We ran DFT-PBEsol on trigonal TiLiCsF$_{6}$ (P312) and found that its static relative permittivity is 6.6.

We ran DFT-PBEsol on monoclinic ScLu$_{3}$C$_{2}$F$_{4}$ (Cm) (remark: doubtful) and found that its static relative permittivity is 28.1.

When monoclinic SnHf$_{2}$Ca$_{3}$N$_{6}$ (C2/m) is calculated with DFT-PBEsol, the static relative permittivity is 40.4.

We ran DFT-r2SCAN on monoclinic Sn$_{2}$SiGeN$_{4}$ (Cm) and found that its static relative permittivity is 25.5.

We ran DFT-PBEsol on LiTaO2 (P63/mmc) and found that its static relative permittivity is 13.9.

When orthorhombic Pb$_{2}$SrTe$_{2}$Se (Immm) is calculated with DFT-PBEsol (remark: doubtful), the static relative permittivity is 54.5.

We ran DFT-PBEsol on monoclinic NbCa$_{2}$N$_{3}$ (C2/c) and found that its static relative permittivity is 74.5.

When tetragonal RaLi$_{2}$SiS$_{4}$ (I$\bar{4}$2m) is calculated with DFT-PBEsol, the static relative permittivity is 9.0.

When trigonal Sr$_{5}$BaN$_{3}$H$_{3}$ (P31m) is calculated with DFT-PBEsol, the static relative permittivity is 16.4.

When tetragonal AlGa$_{2}$P$_{3}$ (I$\bar{4}$m2) is calculated with DFT-r2SCAN, the static relative permittivity is 10.8.

We ran DFT-PBEsol on tetragonal HgCd$_{2}$BeTe$_{4}$ (I$\bar{4}$2m) (remark: doubtful) and found that its static relative permittivity is 14.0.

When Yb6O6Se2S (P-31m) is calculated with DFT-PBEsol, the static relative permittivity is 13.6.